First-principles data

HSE06+D3(BJ)//r2SCAN+rVV10 gives a 6-atom Bi cluster on bare α-Al2O3(0001) (lowest form found, unreacted with the surface) (remark: the same calculation in r2SCAN+rVV10 missed its lab check) an Eb/n relative to isolated adatoms (positive = attractive) of 1.47 eV, a cluster binding energy per atom with respect to atoms in vacuum (> 0 if bound) of 2.52 eV and a splitting energy into 4-atom + 2-atom adsorbed clusters of 0.91 eV.
DFT-PBEsol gives a supported Ru_5 cluster on bare m-HfO2(-111) (putative global minimum, unreacted with the surface) (remark: the same calculation in r2SCAN+rVV10 missed its lab check; rests on an intact structure that is metastable against reacting with the surface) an Eb/n relative to isolated adatoms (positive = attractive) of 1.80 eV and a binding energy of one atom to the rest of the adsorbed cluster, relative to an isolated adatom (positive if bound) of 3.09 eV.
r2SCAN+rVV10 gives Mo cluster with 5 atoms on Ru(0001) (putative global minimum, unreacted with the surface) (remark: this method missed its lab check) an Eb/n relative to isolated adatoms (positive = attractive) of 0.05 eV, a binding energy of one atom to the rest of the adsorbed cluster, relative to an isolated adatom (positive if bound) of 0.29 eV, an energy per atom relative to the bulk metal of 0.88 eV, a cluster binding energy per atom with respect to atoms in vacuum (> 0 if bound) of 5.10 eV and a splitting energy into 3-atom + 2-atom adsorbed clusters of 0.52 eV.
DFT-PBEsol gives a 2-atom Pd cluster on Si(111), with one H on each top Si atom (lowest form found, including any reaction with the surface) (remark: the same calculation in r2SCAN+rVV10 missed its lab check; it reacts with the surface, and a lower structure may well be missing) an Eb/n relative to isolated adatoms (positive = attractive) of 0.02 eV, an energy per atom relative to the bulk metal of 0.57 eV and a cluster binding energy per atom with respect to atoms in vacuum (> 0 if bound) of 3.88 eV.